Calculated properties

r2SCAN+rVV10 run on methylated a-SiO2 (SiOCH model) with 2.8 Si-CH3 and 1.4 OH per nm², (tert-butylimido)tris(dimethylamido)tantalum adsorbed on a full inhibitor layer of (dimethylamino)trimethylsilane (bound by SiMe3(NMe2) + H* → SiC3H9* + C2H7N; 0.7 per nm²), slab cell with a surface area of 1.45 nm² (remark: one patch of a glass that a learned potential made; the slab may have a lower form) finished: shortest adsorbate–surface H–Si distance (H of the adsorbate, Si of the surface) = 2.94 Å, height of the precursor's Ta relative to the undisturbed layer's topmost non-H atom = 0.3 Å, net Bader charge of the adsorbed molecule = 0.02 e